When tetragonal Ag$_{2}$InGaSe$_{4}$ (I-42m) is calculated with PBEsol, the elastic stiffness c44 is 22.07 GPa, the Poisson's ratio (Voigt–Reuss–Hill average) is 0.371, the speed of sound (longitudinal, polycrystalline) is 3.694 km s⁻¹, the polycrystalline transverse sound velocity is 1.674 km s⁻¹ and the Debye temperature from elastic wave velocities is 190.3 K.
We ran PBEsol on cubic BaSrSi (F-43m) and found that its Voigt–Reuss–Hill shear modulus is 12.39 GPa, its Hill Young's modulus E$_{H}$ is 32.02 GPa, its elastic stiffness c11 is 53.10 GPa, its elastic stiffness c12 is 11.93 GPa, its elastic stiffness c44 is 8.71 GPa and its Poisson's ratio (Voigt–Reuss–Hill average) is 0.292.
When CrGe2 (P6222) is calculated with HSE06, the calculated VBM–CBM gap is 1.2 eV.
When hexagonal HfZrAsP (P6$_{3}$mc) is calculated with PET-OMat-S (machine-learned potential), the lowest zone-center optical phonon frequency (negative if imaginary) is 79.52 cm^-1.
We ran HSE06 on cubic BeZn$_{3}$Te$_{4}$ (P-43m) (-1.5% equibiaxial strain in (001)) and found that its calculated minimum direct band gap is 2.703 eV.
We ran HSE12s on hexagonal Sc$_{2}$AlN (P6$_{3}$/mmc) and found that its compression modulus is 119 GPa.
We ran rev-vdW-DF2 on tetragonal HgMg$_{4}$S$_{5}$ (I-4m2) and found that its directional harmonic mean hole mass ⟨1/m$_{h}$*⟩⁻¹ is 0.704 m₀.
When tetragonal BaMg$_{6}$In$_{2}$ (P4/mmm) is calculated with PET-OMat-S (machine-learned potential), the Voigt–Reuss–Hill shear modulus is 18.67 GPa, the Hill Young's modulus E$_{H}$ is 46.91 GPa, the elastic stiffness c11 is 56.00 GPa, the elastic stiffness c12 is 19.60 GPa, the elastic stiffness c13 is 24.49 GPa and the elastic stiffness c33 is 41.37 GPa.